* β-CsBiS2, neutral Cs vacancy defect, 32-site supercell: MS0 computed widest DOS gap near the Fermi level E_F 1.391 eV, computed E_gap (HOMO-LUMO) 0.127 eV; vs lab value: undoped CsBiS2 (β, CsSbS2 type, P21/c): band gap = 1.43 eV
* Al1 As2 In7 P6 (R3m), neutral In vacancy defect (site 6 of 7), 48-site supercell: HSE (remark: doubtful: the moment doesn't fit the electron count, so bands are partly filled on this k-mesh) computed widest DOS gap near the Fermi level E_F 0.289 eV, computed E_gap (HOMO-LUMO) 0.000 eV, net spin magnetization integrated over the cell 0.501 Bohr magnetons, maximum local spin moment 0.107 Bohr magnetons